[r2SCAN+U] orthorhombic CoCu2YRa2O7 in Pmmm: largest sphere-integrated spin magnetic moment = 1.69 μ_B
[r²SCAN] tetragonal SnCo2Y5 in I4/mcm: largest sphere-integrated spin magnetic moment = 1.44 μ_B, energy difference E_non-AM − EAM between the most stable non-altermagnetic and altermagnetic orders = -66 meV per magnetic atom
[r²SCAN] monoclinic Al3TaTi6 in P21/m: largest sphere-integrated spin magnetic moment = 0.99 μ_B
[r2SCAN+U] orthorhombic lanthanum cuprate: largest sphere-integrated spin magnetic moment = 0.60 μ_B, splitting between spin-up and spin-down bands averaged over the top 1 eV of filled states = 0.004 eV, average spin splitting in the lowest 1 eV of unoccupied states = 0.00 eV, energy difference E_non-AM − EAM between the most stable non-altermagnetic and altermagnetic orders = 0.0 meV per magnetic atom [expt.: ordered moment = 0.5 μB (for Cu, approximate value)]
[r2SCAN+U+rVV10] monoclinic Fe3NaCl9 in Cc: largest sphere-integrated spin magnetic moment = 3.87 μ_B, splitting between spin-up and spin-down bands averaged over the top 1 eV of filled states = 0.013 eV, average spin splitting in the lowest 1 eV of unoccupied states = 0.006 eV, energy difference E_non-AM − EAM between the most stable non-altermagnetic and altermagnetic orders = -0.4 meV per magnetic atom
[r2SCAN+U] NaNiGaF6 in P42nm: largest sphere-integrated spin magnetic moment = 1.77 μ_B, energy difference E_non-AM − EAM between the most stable non-altermagnetic and altermagnetic orders = -0.8 meV per magnetic atom
[r²SCAN] LaCoIn in C2/m: largest sphere-integrated spin magnetic moment = 0.82 μ_B
[r²SCAN] orthorhombic AlCo2B2 in Cmmm: largest sphere-integrated spin magnetic moment = 0.54 μ_B
[r²SCAN] orthorhombic AlPt5Fe2 in Pbam: largest sphere-integrated spin magnetic moment = 3.46 μ_B, energy difference E_non-AM − EAM between the most stable non-altermagnetic and altermagnetic orders = -36 meV per magnetic atom
[r²SCAN] hexagonal Cr6UP4 in P-6m2: largest sphere-integrated spin magnetic moment = 2.44 μ_B
[r2SCAN+rVV10] monoclinic ScCe2Na3Se6 in C2/m: largest sphere-integrated spin magnetic moment = 1.01 μ_B
[r2SCAN+U] rhombohedral MoWCr2Ba4O12 in R-3m: largest sphere-integrated spin magnetic moment = 2.34 μ_B
[r²SCAN] cubic Ru2Ca2O7 in Fd-3m: largest sphere-integrated spin magnetic moment = 1.37 μ_B, energy difference E_non-AM − EAM between the most stable non-altermagnetic and altermagnetic orders = -7.5 meV per magnetic atom
[r²SCAN] Mn2Ge in P63/mmc: largest sphere-integrated spin magnetic moment = 3.69 μ_B, energy difference E_non-AM − EAM between the most stable non-altermagnetic and altermagnetic orders = -183 meV per magnetic atom
[r²SCAN] orthorhombic Hf2CoSrN4 in Cmcm: largest sphere-integrated spin magnetic moment = 1.85 μ_B
[r2SCAN+U] monoclinic K2Co3(P2O7)2·2H2O in P21/c: largest sphere-integrated spin magnetic moment = 2.65 μ_B, splitting between spin-up and spin-down bands averaged over the top 1 eV of filled states = 0.007 eV, average spin splitting in the lowest 1 eV of unoccupied states = 0.00 eV, energy difference E_non-AM − EAM between the most stable non-altermagnetic and altermagnetic orders = 0.0 meV per magnetic atom
[r²SCAN] hexagonal TlZnCe in P63/mmc: largest sphere-integrated spin magnetic moment = 1.15 μ_B
[r²SCAN] tetragonal CuPd4Cr in P4/mmm: largest sphere-integrated spin magnetic moment = 3.11 μ_B
[r²SCAN] monoclinic CrP4 (chromium tetraphosphide) in C2/c: largest sphere-integrated spin magnetic moment = 1.49 μ_B
[r²SCAN] Zr2Mo3Co in P63/mmc: largest sphere-integrated spin magnetic moment = 1.55 μ_B, energy difference E_non-AM − EAM between the most stable non-altermagnetic and altermagnetic orders = -81 meV per magnetic atom
[r²SCAN] tetragonal FeMnYB2 in I-4m2: largest sphere-integrated spin magnetic moment = 2.01 μ_B
[r²SCAN] Sc4Co2RuSn in R-3m: largest sphere-integrated spin magnetic moment = 1.61 μ_B
[r2SCAN+U] tetragonal TiGeVO6 in P42nm: largest sphere-integrated spin magnetic moment = 0.81 μ_B, splitting between spin-up and spin-down bands averaged over the top 1 eV of filled states = 0.011 eV, average spin splitting in the lowest 1 eV of unoccupied states = 0.045 eV
[r2SCAN+rVV10] tetragonal YGdO2Br2 in P4mm: largest sphere-integrated spin magnetic moment = 6.84 μ_B
[r²SCAN] ZrCoPtIn in F-43m: largest sphere-integrated spin magnetic moment = 1.80 μ_B
[r²SCAN] monoclinic Gd3CeS6 in P21/m: largest sphere-integrated spin magnetic moment = 6.97 μ_B
[r²SCAN] monoclinic IrCa2SrO6 in P21/c: largest sphere-integrated spin magnetic moment = 1.18 μ_B, energy difference E_non-AM − EAM between the most stable non-altermagnetic and altermagnetic orders = -6.9 meV per magnetic atom
[r²SCAN] monoclinic FeNb2P in P21/m: largest sphere-integrated spin magnetic moment = 1.80 μ_B
[r2SCAN+U] Ba2YFeO5 in Cmc21: largest sphere-integrated spin magnetic moment = 3.66 μ_B, energy difference E_non-AM − EAM between the most stable non-altermagnetic and altermagnetic orders = -82 meV per magnetic atom
[r²SCAN] monoclinic RhPdF6 in P21/c: largest sphere-integrated spin magnetic moment = 0.72 μ_B, splitting between spin-up and spin-down bands averaged over the top 1 eV of filled states = 0.024 eV, average spin splitting in the lowest 1 eV of unoccupied states = 0.014 eV, energy difference E_non-AM − EAM between the most stable non-altermagnetic and altermagnetic orders = 2.3 meV per magnetic atom
[r²SCAN] tetragonal ordered Hf0.2Zr0.8Fe in P4/mmm: largest sphere-integrated spin magnetic moment = 1.44 μ_B
[r2SCAN+U] monoclinic CrO5P in Cc: largest sphere-integrated spin magnetic moment = 0.83 μ_B, energy difference E_non-AM − EAM between the most stable non-altermagnetic and altermagnetic orders = -3.9 meV per magnetic atom